Calculated properties

crystal & symmetry & case & method & computed largest energy gap near the Fermi level [eV] & computed HOMO-LUMO energy gap ΔEHL [eV] \\
\hline
monoclinic HgAg₂GeSSe₃ & Cm, monoclinic & Sn substituting for Ge, 1 out of 4 & r²SCANh & 0.673 & 0.673 \\